Al2KPSe2 (#115) was studied in r²SCAN, where its magnetization M equals 0.00 Bohr magnetons per atom. TaBaRbO4 (#129) was studied in r²SCAN, where its magnetization M equals 0.00 Bohr magnetons per atom. Within r2SCAN+rVV10, NbRaO3 (#194) is found to have a magnetization M of 0.00 Bohr magnetons per atom. Within r²SCAN, GaRh2Fe3 (#71) is found to have a magnetization M of 1.61 Bohr magnetons per atom. Within r2SCAN+rVV10, Ga3Co (#136) is found to have a magnetization M of 0.00 Bohr magnetons per atom. Within r2SCAN+U, Ni3B2O6 (#58) is found to have a magnetization M of 0.00 Bohr magnetons per atom. Within r2SCAN+rVV10, Cd4Nd4Ba4OF (#82) (remark: 4f moments left out; the magnetic order is undecided) is found to have a magnetization M of 0.13 Bohr magnetons per atom. Ba10CuB5N12 (Pnnm) was studied in r2SCAN+rVV10, where its magnetization M equals 0.00 Bohr magnetons per atom. Within r2SCAN+rVV10, Co2AgSe4 (#227) is found to have a magnetization M of 0.00 Bohr magnetons per atom. Within r²SCAN, W3Al2Li2TeO16 (#1) is found to have a magnetization M of 0.00 Bohr magnetons per atom. Within r²SCAN, Al14Pd32Ta3Zr9 (#35) is found to have a magnetization M of 0.00 Bohr magnetons per atom. CuGa2O2(PO4) (C2/m) was studied in HSE06, where its magnetization M equals 0.00 Bohr magnetons per atom. Within r2SCAN+rVV10, ZrSiSe (#129) is found to have a magnetization M of 0.00 Bohr magnetons per atom. Within r²SCAN, GaCuBa (#109) is found to have a magnetization M of 0.00 Bohr magnetons per atom. Within r²SCAN, Lu2ZrO5 (Cmcm) is found to have a magnetization M of 0.00 Bohr magnetons per atom. Within r2SCAN+rVV10, BiBa3O5 (#83) is found to have a magnetization M of 0.00 Bohr magnetons per atom.